Computed values

At the r2SCAN+rVV10//rev-vdW-DF2 level, HI adsorbed on the I-precovered Al-terminated θ-CuAl2(001) surface (6.8 I atoms/nm²) (1.46 nm² cell) (remark: the same calculation in rev-vdW-DF2 missed its lab check on clean surfaces; an adsorbed state may be short-lived) shows a weakening of adsorption relative to the clean surface (positive if weaker) of 0.03 eV.
At the rev-vdW-DF2 level, OOH adsorbed on Rh(111) precovered with 3.0 PF3 per nm² (1.01 nm² cell) (remark: this method missed its lab check on clean surfaces; an adsorbed state may be short-lived; a bond is so stretched that an adsorbate may be little more than its pieces; includes a transfer of charge that depends on the cell, and is probably overstated) shows a weakening of adsorption relative to the clean surface (positive if weaker) of -0.03 eV.
At the optB88-vdW//rev-vdW-DF2 level, CH3 adsorbed on the (0001) face of ruthenium already covered with 1.3 cyclopentadienyl ligands per square nanometer (1.59 nm² cell) (remark: the same calculation in rev-vdW-DF2 missed its lab check on clean surfaces; the clean surface's cell may differ in width) shows a weakening of adsorption relative to the clean surface (positive if weaker) of 0.09 eV.
According to rev-vdW-DF2, Mo(N(CH3)2)4 adsorbed on Si-terminated tetragonal MoSi2(112) precovered with 3.6 N(CH3)2 per nm² (1.65 nm² cell) (remark: this method missed its lab check on clean surfaces; an adsorbed state may be short-lived; it binds differently on the clean surface) has a weakening of adsorption relative to the clean surface (positive if weaker) of 2.42 eV.